Simulation summary

H2LiN in C2, neutral lithium monovacancy (14-fold site), supercell of 32 atoms; hybrid DFT (HSE06); calculated maximum gap around the Fermi energy: 3.455 eV; calculated HOMO-LUMO gap: 0.000 eV; net spin magnetisation per cell: 1 μ_B; largest single-site spin moment (m_max): 0.193 μ_B